Simulation summary

crystal  space group  system  measured  functional  result
CoPd  P3m1  -  CoPd (phase not stated): ordered moment 1.97 μB (for Co, neutron diffraction)  DFT-LDA  DOS within ~0.4 eV of E_F 1.141 states/eV per atom; DOS spin polarization near E_F -59.58 %; largest atomic spin magnetic moment 1.905 μ_B
TaW7  Pm-3, No. 200  Mn dopant on a W site (MnW) (14-fold site), 3.57% Mn  -  HSE06 hybrid DFT  DOS within ~0.4 eV of E_F 0.422 states/eV per atom
SrRhIrGe2  I-4m2  neutral Ge vacancy, 25-atom cell  -  rev-vdW-DF2  DOS within ~0.4 eV of E_F 0.410 states/eV per atom
Ga3Al3N5P  Cm  -  -  DFT (PBEsol)  DOS within ~0.4 eV of E_F 0.029 states/eV per atom
RuSn2  I4/mcm, No. 140  Fe dopant on a Ru site (FeRu), 12.5% Fe  -  HSE06 hybrid DFT  DOS within ~0.4 eV of E_F 0.376 states/eV per atom; DOS spin polarization near E_F -6.52 %; net spin magnetization integrated over the cell 3.611 μ_B; largest atomic spin magnetic moment 3.146 μ_B
D03 Fe3Ge  -  Ga dopant on a Ge site (GaGe), 1 in 8  -  DFT (PBEsol)  DOS within ~0.4 eV of E_F 0.908 states/eV per atom; DOS spin polarization near E_F -1.49 %; net spin magnetization integrated over the cell 41.57 μ_B; largest atomic spin magnetic moment 2.549 μ_B
Zr6NO  R-3, No. 148  neutral O vacancy (VO), 32-atom cell  -  DFT (PBEsol)  DOS within ~0.4 eV of E_F 0.747 states/eV per atom
La2Cu4GeP3  P-4m2, No. 115  -  -  DFT-LDA  DOS within ~0.4 eV of E_F 0.178 states/eV per atom
Ti5Cu  Cmmm, No. 65  Ni dopant on a Cu site (NiCu), 1 in 6  -  r2SCAN+rVV10  DOS within ~0.4 eV of E_F 1.346 states/eV per atom
Ti3NbGe8  C222, No. 21  Zr dopant on a Ti site (ZrTi) (site 2 of 2), 1 in 6  -  HSE12s  DOS within ~0.4 eV of E_F 0.256 states/eV per atom
Hf3Rh3Ni2B  P-62m  neutral Hf-on-Rh antisite, 27-atom cell  -  BEEF-vdW  DOS within ~0.4 eV of E_F 0.473 states/eV per atom
Al3NiTe4Br4  P1, No. 1  -  -  DFT-LDA  DOS within ~0.4 eV of E_F 0.269 states/eV per atom; DOS spin polarization near E_F -4.55 %; largest atomic spin magnetic moment 0.507 μ_B